Simulation summary

| Crystal | Symmetry | Case | Functional | Remark | Result |
|---|---|---|---|---|---|
| isolated neutral Sb–Te atom pair | - | lowest state found, referenced to the free atoms | scalar-relativistic ωB97M-V | not checked against measurements | two-body interaction energy at 0.8 Å separation 765.7 eV; two-body interaction energy at 0.9 Å separation 488.1 eV; two-body interaction energy at 1 Å separation 310.3 eV; two-body interaction energy at 1.1 Å separation 199.6 eV; two-body interaction energy at 1.2 Å separation 130.8 eV; two-body interaction energy at 1.3 Å separation 87.15 eV |
| (0001) surface of β-Si3N4 with NH2 and NH coverages of 6.0 and 6.0 nm⁻² | - | Si atom (in Cl4H2NSi2; bonded to N, Cl and Si, and to N of the surface) of the adsorbed product of the step N-Si(SiCl3)Cl2* + NH3 → N-Si(SiCl3)Cl(NH2)* + HCl (earlier: Si2Cl6 binds at N-H and loses Cl as HCl; SiCl3 = trichlorosilyl), 0.67 nm⁻² coverage | r²SCAN on r²SCAN+rVV10 geometries | the product may have lower forms | atoms-in-molecules (AIM) charge on Si in the ground state 2.64 e; final-state Bader charge of Si, including the core-hole charge 1.81 e; ΔN_Bader of the adsorbate (core-hole state minus ground state, overestimates charge transfer) 0.35 |
| MgF2 (110) | - | ligand transfer F* + BCl3 → Cl* + BFCl2, which hands Cl to a top Mg atom (originally bonded to 5 F), surface area of 1.58 nm² per cell | r²SCAN+rVV10 | not checked against measurements | pre-reaction adsorption energy, negative for a bound state -0.84 eV |
| gas-phase reaction MoF4Cl → MoF3Cl + F | - | - | ωB97M(2)//PBE0-D3(BJ) | - | bond strength as the dissociation enthalpy at T = 298 K 382.7 kJ mol⁻¹ |
| the reaction Al(iPr-amd)(CH3)* → Al(CH3)* + iPr-amd* on Al/Co-terminated CoAl(110) | - | iPr-amd: N,N'-diisopropylacetamidinate | harmonic transition-state theory on rev-vdW-DF2 | this method missed its lab check on barriers | decadic logarithm of the forward rate coefficient in s⁻¹ at 200 °C 6.6; decadic logarithm of the forward rate coefficient in s⁻¹ at 300 °C 7.3; decadic logarithm of the forward rate coefficient in s⁻¹ at 400 °C 7.9; log10(k_rev/s⁻¹) at 300 °C, per site at unit coverages 6.7 |
| α-cristobalite SiO2(101) with 2.4 OSiMe3 and 2.4 OH per nm² | - | O atom (in O4Ru; bonded to Ru; accepting an H bond from O; one of 2 alike) of reacted RuO4 (turned into CH3O4Ru (with CH3 from the slab, on Si)), coverage 0.61 per nm² | r²SCAN+rVV10 | one of several forms of this termination; other products may be lower | length of the O–Ru bond 1.70 Å; H···acceptor distance of the hydrogen bond accepted from O 1.91 Å; vertical position with respect to the top non-H surface atom prior to adsorption -1.8 Å |
| clean Si(001)-(2×1) under +1.5% biaxial strain | - | reaction Te (adatom) + Si (top layer) → Te (top layer) + Si (adatom) (an adatom's exchange into the top layer), A = 2.44 nm² per surface cell | RPBE//r²SCAN+rVV10 | not checked against measurements; a bare dimer is flat rather than buckled in some state; on this stretched face a flat dimer may be lower | reaction energy 0.87 eV; ΔEr to the product at the lowest-energy site found 0.56 eV |
| a-InGaZnO (In:Ga:Zn = 4:2:3) | - | H atom (of a hydroxyl; nearest O at 1.022 and 1.54 Å; its O has Ga at 1.95 Å (which has 3 O), Zn at 2.26 Å (4 O), In at 2.35 Å (5 O)) at interstitial H (charge -1; as a hydroxyl; nearest metals Zn at 2.3 Å, Ga at 2.3 Å, Zn at 2.6 Å, Zn at 2.7 Å and In at 2.7 Å) | HSE06 on r²SCAN geometries | such values missed their lab check, which had only other elements; a learned potential made the glass; metals trap two of the electrons, and in HSE06 such forms are almost never as stable as charge +1 | ²H QCC (C_Q) 0.148 MHz; asymmetry parameter of the nuclear quadrupole interaction 0.04 |
| Ca-substituted polar orthorhombic HfO2 with Ca on 3.12% of cation sites and 1.56% of the O sites vacant to compensate it | - | in-plane lattice fixed to the polar phase's (001) plane at 0% biaxial strain, most stable orientation of this phase, one Hf31CaO63 special quasirandom structure | r²SCAN+rVV10 | not checked against measurements | relative energy with respect to the ferroelectric Pca2_1 film 0.0 meV per formula unit |
| the fourth transition state in the aqueous cleavage of the Si-N bond of Si(NH2)2(OH)-NHSiH3 (a cluster model of silicon nitride) by NH2OH (by its O) | - | 3 further explicit waters, etchant at 1 mol/L, associative path; at this point: Si-N breaks | B3LYP-D4/C-PCM | - | Si–N(leaving group) distance 2.455 Å; magnitude of the imaginary frequency ν‡ 163 cm-1 |
| Al(CH3)2Cp adsorbed on Al/Sc-terminated Al3Sc(111) | - | - | optB88-vdW//rev-vdW-DF2 | the same calculation in rev-vdW-DF2 missed its lab check | formation energy (against Al(CH3)2Cp(g)) -1.41 eV; formation energy with Al(s), CH4(g) and H2(g) as reference states 5.43 eV |
| gaseous bis(1-dimethylamino-2-propoxo)nickel (Ni(dmap)2) | - | Ni atom (bonded to 2 O and 2 N), free molecule | PBEsol ΔSCF on r²SCAN+rVV10 geometries | its lab check passed, but lacked some of these elements; functionals disagree widely; less sure for a transition metal in a compound | nickel 2p3/2 core-electron binding energy shift (ΔCEBE) from Ni bonded to 4 C in gaseous Ni(CO)4 -3.08 eV |
| a-InGaZnO (In:Ga:Zn = 1:1:2) | - | O atom (bonded to 2 Ga and 2 Zn; 3.09 Å from the defect) at an O vacancy holding one H (charge -1; as H on metal; the missing O was bonded to 1 In and 2 Zn; nearest metals Zn at 1.6 Å, Zn at 1.9 Å, In at 2.0 Å, Zn at 3.0 Å and Zn at 3.1 Å) | LAK on r²SCAN geometries | such values missed their lab check; a learned potential made the glass; it may ionize in a larger cell; metals trap two of the electrons, and in HSE06 such forms are almost never as stable as charge +1 | ¹⁷O quadrupole coupling C_Q (eQV_zz/h) 2.67 MHz |
| isolated neutral Si–Mo atom pair | - | different orbitals for different spins, lowest state found | scalar-relativistic LDA | unlike r2SCAN's | excess of α over β electrons at an interatomic distance of 0.2 Å 0.00; excess of α over β electrons at an interatomic distance of 0.25 Å 0.00; excess of α over β electrons at an interatomic distance of 0.3 Å 0.00; excess of α over β electrons at an interatomic distance of 0.35 Å 0.00; excess of α over β electrons at an interatomic distance of 1.1 Å 0.00; excess of α over β electrons at an interatomic distance of 1.3 Å 2 |
| Sc-doped m-HfO2 (space group P21/c), 6.25 cat.% Sc, with 1.56% compensating and 3.12% uncompensated vacancies on the O sites | - | cell and ions relaxed to zero stress, single Hf30Sc2O61 SQS cell | r2SCAN meta-GGA | not checked against measurements | average low-frequency dielectric constant at constant strain 17.8; ε∞ (mean) 4.91; lowest principal low-frequency permittivity at constant strain, electronic plus ionic 15.0; ε2^S (static, ε1^S ≤ ε2^S ≤ ε3^S, principal values) 18.3; highest principal static relative permittivity at constant strain 20.0 |
| unimolecular decomposition of SiF(NH2)3(g) to Si(NH2)3(g) and F(g) | - | - | CCSD(T)//ωB97X-D3(BJ) | not checked against measurements | BDE at 0 K 7.10 eV |
| Σ33(441) STGB with tilt axis [1-10] in face-centred cubic Au | - | - | DFT (PBEsol) | not checked against measurements | W_sep 1.83 J m⁻² |
| amorphous indium-gallium oxide (1:5 In:Ga) | - | O atom (bonded to 1 In and 2 Ga; 2.87 Å from the defect) at an O vacancy (charge +2; the missing O was bonded to 3 Ga; nearest metals Ga at 1.7 Å, Ga at 2.1 Å, Ga at 2.2 Å, Ga at 2.4 Å and Ga at 3.2 Å) | LAK on r²SCAN geometries | such values missed their lab check; a learned potential made the glass | ¹⁷O quadrupole coupling C_Q (eQV_zz/h) 5.28 MHz |
| gas-phase reaction Ge(NEtMe)2 → Ge(NHMe)(NEtMe) + C2H4 | - | - | ωB97M-V//PBE0-D3(BJ) | not checked against measurements | enthalpy change of the reaction at 298 K 67.9 kJ mol⁻¹; reaction free energy at 298 K and 1 bar 15 kJ mol⁻¹; reaction free energy at 500 K and 1 bar -22 kJ mol⁻¹; reaction free energy at 700 K and 1 bar -60 kJ mol⁻¹ |
| InGaZnO4 in the amorphous phase | - | Ga atom (bonded to 4 O; 2.57 Å from the defect) at interstitial H (charge +1; as a hydroxyl; nearest metals In at 2.5 Å, Ga at 2.6 Å, Ga at 2.7 Å, Zn at 2.7 Å and In at 3.0 Å) | r2SCAN meta-GGA | such values missed their lab check; a learned potential made the glass | ⁷¹Ga C_Q -18.4 MHz; asymmetry parameter of the nuclear quadrupole interaction 0.70 |
| polar orthorhombic (Pca21) HfO2 with La on 6.25% of the cation sites and Ta on 6.25% of the cation sites | - | stress-free, one quasi-random Hf28La2Ta2O64 cell, uniform polarization reversal through the tetragonal structure | DFT (PBEsol) | the same calculation in r2SCAN+rVV10 missed its lab check; real films switch at far lower fields | forward intrinsic coercive field (maximum-slope estimate from the switching path) 13.6 MV/cm; backward intrinsic coercive field (maximum-slope estimate from the switching path) 14.7 MV/cm |
| W/a-HfO2/W junction with (110)-oriented electrodes | - | Hf atom (bonded to 5 O at 2.05 to 2.20 Å and 1 W at 2.83 Å; 2.6 Å into the amorphous HfO2 from the electrode's outer plane) in a stack | r2SCAN meta-GGA | one small model of the interface; the stack has a lower, rebuilt form | hafnium net charge from Bader partitioning of the ground-state density 2.38 e; increase in electron population on the core-hole atom from states within about 1 eV of the Fermi energy 0.44 |
| bare Cu(111) surface | - | reaction [C5H7O2]* + HfCp(NMe2)3 → NMe2* + [C5H7O2]Hf(C5H5)(NMe2)2* (HfCp(NMe2)3 = (cyclopentadienyl)tris(dimethylamido)hafnium) at a full inhibitor layer of acetylacetone (enol) (bound by Hacac → C5H7O2* + ½ H2; 2.7 per nm²), less one molecule per cell,, at a gas pressure of 10 Pa, in a 1.48 nm² simulation cell | transition-state theory on optB88-vdW//r²SCAN+rVV10 | not checked against measurements; a product has no bond to the surface, and might desorb; an unconfirmed saddle; with estimated vibrations | log10 of the rate constant of the reverse reaction in s⁻¹ at 250 °C -2.2 |
| a-InGaZnO (In:Ga:Zn = 1:3:6) | - | O atom (neighbours Ga at 1.87 Å (which has 4 O), Ga at 1.88 Å (4 O), Zn at 2.07 Å (4 O); 3.44 Å from the defect) at interstitial H (charge -1; as H on metal; nearest metals Zn at 1.6 Å, Ga at 2.4 Å, Zn at 2.8 Å, Zn at 2.9 Å and Zn at 3.0 Å) | HSE06 on r²SCAN geometries | such values missed their lab check; a learned potential made the glass; usually not the lowest form at this charge | ¹⁷O quadrupole coupling C_Q (eQV_zz/h) 3.81 MHz; asymmetry parameter of the nuclear quadrupole interaction 0.57 |
| gas-phase reaction Sb(OEt)3 + HF → SbF(OEt)2 + EtOH | - | - | CCSD(T)//PBE0-D3(BJ) | not checked against measurements | enthalpy change of the reaction at 298 K -28.7 kJ mol⁻¹ |
| Rh | Fm-3m, no. 225 | Os_Rh at the (111) CTB | PBEsol on r²SCAN geometries | not checked against measurements | segregation energy at the site closest to the fault plane (negative = bound) -0.033 eV |
| the gas-phase reaction AlMe2(hfac) → AlMe2 + hfac | - | hfac: hexafluoroacetylacetonato | CCSD(T)//PBE0-D3(BJ) | not checked against measurements | bond strength as the dissociation enthalpy at T = 298 K 582.1 kJ mol⁻¹ |
| the reaction CH2NH2* → CH2NH* + H* on Si-terminated PtSi(011) (axes b < a < c) | - | - | harmonic transition-state theory on RPBE//rev-vdW-DF2 | - | decadic logarithm of the forward rate coefficient in s⁻¹ at 200 °C 3.9; decadic logarithm of the forward rate coefficient in s⁻¹ at 300 °C 5.4; decadic logarithm of the forward rate coefficient in s⁻¹ at 400 °C 6.5; log10(k_rev/s⁻¹) at 300 °C, per site at unit coverages -0.2 |
| Ir(cyclo[CH2CH2CHCHCH2CHCHCH]) adsorbed on Al/Ir-terminated IrAl(110) | - | - | rev-vdW-DF2 | - | net adsorbate charge (Bader partitioning of the electron density) -0.48 e; ΔΦ (after minus before adsorption) at one adsorbate per 1.02 nm² -1.31 eV; highest harmonic wavenumber of the adsorbate 3049 cm-1 |
| pristine W(110) | - | C atom (in C5H5; bonded to H and 2 C, and to 2 W of the surface) of the adsorbed product of the step RuCp2 → Ru(C5H5)* + C5H5*, 0.88 nm⁻² coverage | PBEsol ΔSCF on r²SCAN+rVV10 geometries | not checked against measurements; the product may have lower forms | C 1s CLS (reference: C bonded to H, 2 C and Ru in RuCp2 gas, adsorbate-free surface WF added) -0.89 eV |
| gas-phase reaction ZnI → Zn + I | - | - | PBE0-D3(BJ) | - | bond strength as the dissociation enthalpy at T = 298 K 116.7 kJ mol⁻¹; reaction entropy change at 298 K, 1 bar 78 J/(mol K) |
| CHC(CH)N* dissociation to CHCCH* + N* over Si-precovered, Si-terminated CoSi2(111) (16.1 adatoms/nm²) | - | in-plane cell area 1.12 nm² | harmonic transition-state theory on rev-vdW-DF2 | this method missed its lab check on clean surfaces' barriers | decadic logarithm of the forward rate coefficient in s⁻¹ at 200 °C 3.8; decadic logarithm of the forward rate coefficient in s⁻¹ at 300 °C 5.5; decadic logarithm of the forward rate coefficient in s⁻¹ at 400 °C 6.7 |